Computed values

Compound	Functional	Remark	Result
Ni(111) on CdF2(110) (fluorite structure)	r²SCAN+rVV10	this method failed a lab check: a work of adhesion's change between two substrates	interfacial cleavage energy 1.32 J/m2; work of adhesion W$_{ad}$ (at most 2γ_metal) 1.32 J/m2; contact angle 118 degrees
Ccce AuSn4(001) on Pnma CoB(001)	r²SCAN+rVV10	-	work of separation (WoS) 2.55 J/m2; shortest film–substrate distance 2.19 Å; contact potential -0.99 eV
film of Ta$_{3}$Sb on AlN(0001)	r²SCAN	-	specific interface energy γ$_{i}$ 2.33 J/m2
rock-salt NbN(100) on top of SrAgP(10-14)	r²SCAN+rVV10	this method failed a lab check: work of separation	work of separation (WoS) 0.94 J/m2
Cr(110)/ML InSe	r²SCAN+rVV10 with HSE06 band edges	the sheet didn't stay whole; this method failed a lab check: a barrier's change between two contacts, against spectra	Φ$_{Bn}$ 0.807 eV; Φ$_{Bp}$ 1.605 eV
CaCO$_{3}$(10-14) on a SiS$_{2}$(010) substrate	r²SCAN+rVV10 with HSE06 band edges	-	valence band lineup (CaCO$_{3}$ measured from SiS$_{2}$) -0.42 eV; conduction band lineup (CaCO$_{3}$ measured from SiS$_{2}$) 2.84 eV
film of MoPt$_{2}$Si$_{3}$ on InP(110)	r²SCAN with HSE06 band edges	this method failed its lab check	Φ$_{Bn}$ 0.38 eV; Φ$_{Bp}$ 0.96 eV
CuInSe$_{2}$(101) on a MgGeAs$_{2}$(101) substrate, coincidence cell 2	r²SCAN+rVV10 with HSE06 band edges	this method missed its lab check	valence band lineup (CuInSe$_{2}$ measured from MgGeAs$_{2}$) -0.50 eV; conduction band lineup (CuInSe$_{2}$ measured from MgGeAs$_{2}$) -1.27 eV
Al$_{0.25}$Ga$_{0.75}$As$_{0.8125}$P$_{0.1875}$/GaAs heterojunction, pseudomorphic on GaAs(110)	HSE06+SOC	-	conduction band lineup (GaAs measured from Al$_{0.25}$Ga$_{0.75}$As$_{0.8125}$P$_{0.1875}$) -0.229 eV; valence band lineup (Al$_{0.25}$Ga$_{0.75}$As$_{0.8125}$P$_{0.1875}$ measured from GaAs) -0.208 eV; calculated energy gap of Al$_{0.25}$Ga$_{0.75}$As$_{0.8125}$P$_{0.1875}$ 1.742 eV; calculated energy gap of GaAs 1.304 eV
Si$_{0.03125}$Ge$_{0.96875}$/AlP$_{0.5625}$Sb$_{0.4375}$ heterojunction, pseudomorphic on MgS$_{0.9375}$Se$_{0.0625}$(110)	HSE06+SOC	this method failed a lab check: barrier for electrons	conduction band lineup (AlP$_{0.5625}$Sb$_{0.4375}$ measured from Si$_{0.03125}$Ge$_{0.96875}$) -0.219 eV
R-3m KHoS2(0001) on Pnma Ca2GeO4(101)	r²SCAN+rVV10 with HSE06 band edges	4f levels left out	valence band lineup (KHoS$_{2}$ measured from Ca$_{2}$GeO$_{4}$) 1.79 eV; conduction band lineup (KHoS$_{2}$ measured from Ca$_{2}$GeO$_{4}$) -0.48 eV
film of VNi$_{2}$ on Ge(100)	r²SCAN	-	specific interface energy γ$_{i}$ 0.74 J/m2